{"compound": "Na3Fe4O8", "space_group": "C2/m", "method": "r2SCAN", "crystal density [g/cm^3]": 4.19, "energy relative to the most stable decomposition products [meV atom⁻¹]": 53, "atomization energy per atom [eV atom⁻¹]": 4.65}
{"compound": "BaSrYNbO6", "space_group": "F-43m", "method": "r2SCAN", "crystal density [g/cm^3]": 5.63, "energy relative to the most stable decomposition products [meV atom⁻¹]": 37, "atomization energy per atom [eV atom⁻¹]": 6.50}